A neutral C atom on Si's site in Cl-covered Si(001)-2×1 (2.36 nm² cell) was studied in r²SCAN+rVV10, where its d_avg of the C–host bonds with C in atomic layer 6 equals 2.01 Å and its mean length of the C atom's bonds to the host (in the ninth atomic layer) equals 2.01 Å.

interstitial F in amorphous In-Ga-Zn oxide (In:Ga:Zn = 2:2:1) (at a site where it rests at charge -1 as a fluoride ion, with F bonded to Zn at 2.09 Å, In at 2.27 Å, In at 2.32 Å, Fermi level at the conduction band minimum, against ½F2) was studied in HISS (remark: a learned potential made the glass; not checked against measurements; one site in one model), where its charged-state formation energy (q = -1) equals -3.99 eV.

The ligand transfer O* + Hacnac → O-H* + acnac* (acnac = 4-iminopent-2-en-2-olate), which hands acnac to a top Zn atom (originally bonded to 3 O) on bare (10-10) face of hexagonal wurtzite ZnO (simulation cell with a 1.34 nm² cross-section parallel to the surface) was studied in r²SCAN+rVV10, where its Bader charge of the reacting Zn atom at the transition state equals 1.33 e, its Bader charge of the reacting H atom at the transition state equals 0.59 e and its Bader charge of the reacting N atom at the transition state equals -1.26 e.

the gas-phase reaction SiH2Br2 + NH3 → SiH2Br(NH2) + HBr was studied in PBE0-D3(BJ), where its enthalpy of reaction at 298 K equals 27.2 kJ/mol and its ΔrS(298 K, 1 bar) equals 2 J/(mol K).

the gas-phase reaction Co(dmae)2 → Co(dmae) + dmae (dmae: 2-dimethylaminoethoxo) was studied in a collision-limit estimate on ωB97M(2)//PBE0-D3(BJ) (remark: not checked against measurements; far from the other functionals), where its log10 of an upper bound on the high-pressure rate constant in s⁻¹ at 200 °C equals -34.0, its log10 of an upper bound on the high-pressure rate constant in s⁻¹ at 300 °C equals -24.2 and its log10 of an upper bound on the high-pressure rate constant in s⁻¹ at 400 °C equals -17.2.

Within HSE06 (partly with r²SCAN force constants) + T-matrix and Boltzmann transport, Ga-site Ta in Ga1 In1 O4 Zn1 (space group R3m) (modeled as ordered, net charge +2 per defect, ignoring phonon scattering by free carriers, mean over all directions) (remark: the same calculation in r2SCAN missed its lab check on dopants that give free carriers; the defect's scattering is probably a little low; the real, disordered material conducts heat much less well) is found to have a phonon thermal conductivity at 300 K and a defect density of 1 × 10¹⁷ cm⁻³ of 25.4 W/m-K, a phonon thermal conductivity at 300 K and a defect density of 1 × 10¹⁸ cm⁻³ of 25.3 W/m-K, a κ_ph (T = 300 K, n_def = 1 × 10¹⁹ cm⁻³) of 24.7 W/m-K, a lattice thermal conductivity at 300 K for a defect concentration of 1 × 10²⁰ cm⁻³ of 20.4 W/m-K and a phonon heat conductivity for 1 × 10²¹ defects per cubic centimeter at 300 K of 11.2 W/m-K.

An O atom (bonded to 2 In, 1 Ga and 1 Zn; 3.83 Å from the defect) at an O vacancy holding one H (charge +1; as H on metal; the missing O was bonded to 1 In and 2 Zn; nearest metals Zn at 2.0 Å, Zn at 2.2 Å, In at 2.5 Å, Zn at 3.0 Å and In at 3.1 Å) in a-InGaZnO (In:Ga:Zn = 2:1:3) was studied in DFT-r2SCAN (remark: not checked against measurements; a learned potential made the glass; without the cell's charged background, about 0.2 eV higher per unit of positive charge; with the core hole its sign may differ), where its O 1s binding energy shift in the initial-state approximation, relative to the O mean in the pristine film equals 0.23 eV and its initial-state oxygen 1s core-electron binding energy minus that of the same atom without the defect equals -0.25 eV.

Within rev-vdW-DF2//r²SCAN+rVV10, the reaction Ru(dmbd)(CO)3 → Ru(dmbd)(CO)2* + CO* (Ru(dmbd)(CO)3 = tricarbonyl(2,3-dimethylbutadiene)ruthenium) at a full inhibitor layer of trimethoxy(propyl)silane (bound by Si(nPr)(OMe)3 → SiC5H13O2* + CH3O*; 1.7 per nm²) on clean (100)-oriented TiN surface (cell footprint 1.78 nm²) (remark: not checked against measurements; an unconfirmed saddle; its electronic state is in doubt) is found to have an energy barrier with respect to the adsorbed state of 1.65 eV.

One Ne atom in porous organosilicate glass (SiCOH) with two methyl groups to three Si (modelled as Si27C18O45H54) was studied in transition-state theory on r²SCAN on r²SCAN+rVV10 geometries (remark: not checked against measurements; the glass is a bond-switching model; may be far too high, as there is hardly a barrier; uncertain by an order of magnitude or more; a real film may be far more permeable; in some cells what the saddle joins is unconfirmed, or a lower path may be missing, or the top is approximate, as no saddle converged), where its log₁₀[P/(mol m⁻¹ s⁻¹ Pa⁻¹)] for the dilute gas at 25 °C, 5-cell median equals -12.0, its log₁₀[P/(mol m⁻¹ s⁻¹ Pa⁻¹)] for the dilute gas at 200 °C, 5-cell median equals -12.1 and its log₁₀[P/(mol m⁻¹ s⁻¹ Pa⁻¹)] for the dilute gas at 400 °C, 5-cell median equals -12.1.

Within RPBE//rev-vdW-DF2, AlH2Br adsorbed on W(110) (remark: the same calculation in rev-vdW-DF2 missed its lab check; some starts fell apart, so it may be short-lived) is found to have a binding energy to the surface (negative if bound) of -2.91 eV and a reaction energy of formation from solid aluminum, gaseous HBr and gaseous H2 of -3.12 eV.

Within PBE0-D3(BJ)//ωB97X-D3(BJ), the gas-phase dissociative ionization e⁻ + Sb(CF3)Cl2 → SbCl2⁺ + CF3 + 2 e⁻ (remark: not checked against measurements) is found to have a thermochemical onset at 0 K of 10.47 eV.

Within DFT (LDA), polar orthorhombic (Pca21) Hf0.5Zr0.5O2 with Ti on 6.25% of the cation sites ((111) film at 0% biaxial strain, one quasi-random Hf15Zr15Ti2O64 cell, uniform polarization reversal through the tetragonal structure) (remark: the same calculation in r2SCAN+rVV10 missed its lab check; real films switch at far lower fields) is found to have a theoretical intrinsic coercivity from the steepest slope of the polarization-reversal path, forward of 14.0 MV/cm and an intrinsic coercive field for backward switching, from the steepest slope of the energy path of 13.9 MV/cm.